{"formula": "fluorinated monoclinic ZrO2(-111), with 18.0 F per nm²", "case": "reaction Zr* + 4 F* + 3 Hhfac(g) → Zr vacancy + ZrF(hfac)3(g) + 3 HF(g) at a top Zr atom (originally bonded to 6 F; already out on the surface, 6.4 Å from its lattice site), in a rebuilt form of the surface, 1.33 nm² cell", "xc": "RPBE//r2SCAN+rVV10", "remark": "r2SCAN+rVV10 missed its lab check on which materials etch; the surface has many rebuilt forms, and lower ones may exist; the surface is metastable, as it has a lower form", "ΔE_overall per atom removed [eV]": 1.79}
{"formula": "bulk ScF3", "sg": "Pm-3m", "case": "etch reaction ScF3(s) + THF(g) → ScF3(THF)(g)", "xc": "RPBE//r2SCAN+rVV10", "remark": "only r2SCAN+rVV10 has a lab check's verdict", "ΔE_overall per atom removed [eV]": 1.38}
{"formula": "bulk SnF4", "sg": "I4/mmm", "case": "etch reaction SnF4(s) + 2 Hdmae(g) → SnF2(dmae)2(g) + 2 HF(g) (dmae = 2-dimethylaminoethoxide)", "xc": "HSE06-D3(BJ)//r2SCAN+rVV10", "remark": "only r2SCAN+rVV10 has a lab check's verdict", "ΔE_overall per atom removed [eV]": 0.60}